DFT results

Rb<sub>2</sub>BaSrCl<sub>6</sub> in P2<sub>1</sub>/c, #14
functional: r2SCAN+rVV10 shifted to the HSE06 gap
static index of refraction (electronic only): 1.60
electronic dielectric constant: 2.56
n at 589 nm: 1.62
zero-frequency electronic birefringence Δn(0): 0.006
optical birefringence at 589 nm: 0.006
Abbe's number: 47

TbH<sub>2</sub>I in R-3m, #166
functional: r2SCAN+rVV10 shifted to the HSE06 gap
static index of refraction (electronic only): 2.42
electronic dielectric constant: 5.84
n at 589 nm: 2.61
zero-frequency electronic birefringence Δn(0): 0.087
optical birefringence at 589 nm: 0.188
E<sub>onset</sub> (direct absorption, α = 1/μm): 2.66 eV

NaNiRhCl6 in P-31c
functional: r2SCAN+U shifted to the HSE06 gap
static index of refraction (electronic only): 1.95
electronic dielectric constant: 3.78
n at 589 nm: 2.01
zero-frequency electronic birefringence Δn(0): 0.072
optical birefringence at 589 nm: 0.088
Abbe's number: 19

Fr<sub>3</sub>OI in P6<sub>3</sub>/mmc, #194
functional: r2SCAN+rVV10 shifted to the HSE06 gap
static index of refraction (electronic only): 1.92
electronic dielectric constant: 3.68
n at 589 nm: 2.00
zero-frequency electronic birefringence Δn(0): 0.011
optical birefringence at 589 nm: 0.027
E<sub>onset</sub> (direct absorption, α = 1/μm): 2.68 eV

TlInF<sub>3</sub> in I4/mmm, #139
functional: r2SCAN shifted to the HSE06 gap
static index of refraction (electronic only): 1.83
electronic dielectric constant: 3.34
n at 589 nm: 1.88
zero-frequency electronic birefringence Δn(0): 0.078
optical birefringence at 589 nm: 0.101
Abbe's number: 22

Bi<sub>2</sub>MgTe<sub>4</sub> in R-3m, #166
functional: r2SCAN+rVV10 shifted to the HSE06 gap
static index of refraction (electronic only): 4.09
electronic dielectric constant: 16.7
n at 589 nm: 6.36
zero-frequency electronic birefringence Δn(0): 0.072
optical birefringence at 589 nm: 0.003
E<sub>onset</sub> (direct absorption, α = 1/μm): 1.53 eV

iridium(III) iodide in #148
functional: r2SCAN+rVV10 shifted to the HSE06 gap
static index of refraction (electronic only): 2.68
electronic dielectric constant: 7.20
n at 589 nm: 3.04
zero-frequency electronic birefringence Δn(0): 0.188
optical birefringence at 589 nm: 0.257
E<sub>onset</sub> (direct absorption, α = 1/μm): 2.44 eV

wurtz-stannite AgCd<sub>2</sub>GaSe<sub>4</sub>
functional: r2SCAN+rVV10 shifted to the HSE06 gap
static index of refraction (electronic only): 2.55
electronic dielectric constant: 6.50
n at 589 nm: 2.77
zero-frequency electronic birefringence Δn(0): 0.021
optical birefringence at 589 nm: 0.072
E<sub>onset</sub> (direct absorption, α = 1/μm): 1.63 eV

Ca3BiP in P4/mbm
functional: r2SCAN+rVV10 shifted to the HSE06 gap
static index of refraction (electronic only): 3.15
electronic dielectric constant: 9.94
n at 589 nm: 3.97
zero-frequency electronic birefringence Δn(0): 0.065
optical birefringence at 589 nm: 0.178
E<sub>onset</sub> (direct absorption, α = 1/μm): 1.25 eV

fluoralforsite (Ba<sub>5</sub>(PO<sub>4</sub>)<sub>3</sub>F)
functional: r2SCAN shifted to the HSE06 gap
static index of refraction (electronic only): 1.67
electronic dielectric constant: 2.77
n at 589 nm: 1.68
zero-frequency electronic birefringence Δn(0): 0.002
optical birefringence at 589 nm: 0.002
Abbe's number: 68
expt.: refractive index = 1.665 (at 589 nm, along c)

Tl<sub>2</sub>BaPuBr<sub>8</sub> in P2/m, #10
functional: r2SCAN+rVV10 shifted to the HSE06 gap
static index of refraction (electronic only): 2.21
electronic dielectric constant: 4.88
n at 589 nm: 2.04
zero-frequency electronic birefringence Δn(0): 0.252
optical birefringence at 589 nm: 0.288
E<sub>onset</sub> (direct absorption, α = 1/μm): 1.15 eV

Na4PuMo4O16 in I41/a
functional: r2SCAN shifted to the HSE06 gap
static index of refraction (electronic only): 1.90
electronic dielectric constant: 3.62
n at 589 nm: 1.95
zero-frequency electronic birefringence Δn(0): 0.009
optical birefringence at 589 nm: 0.009
Abbe's number: 28